Compound	Symmetry	Case	Functional	Remark	Energy relative to the wurtzite structure [meV/atom]
AlN	P6_3/mmc	NiAs-type input structure	MACE-MPA-0 (machine-learned potential)	-	275.4
InN	P6_3/mmc	-	PBE	doubtful: it includes the strain energy of another functional's geometry	379.4